{"formula": "ZnSiCl6", "sg": "R-3", "xc": "DD-r²SCANH", "theoretical E_gap [eV]": 4.62}